First-principles data

| compound | space group | functional | remark | formation energy [eV per atom] |
|---|---|---|---|---|
| ordered Cs$_{3.5}$Rb$_{0.5}$AsI | Pm | MS-PBEl | doubtful: it includes the strain energy of another functional's geometry | -0.72 |
| CuNi3O4 | Fmmm | RPA@r2SCAN | - | -0.92 |
| Fe4Co8In3Ga | Pm-3m | PET-OMat-S (machine-learned potential) | - | 0.00 |
| Al$_3$Cu$_4$Ir$_3$ | P2/m | PET-OMat-S (machine-learned potential) | - | -0.27 |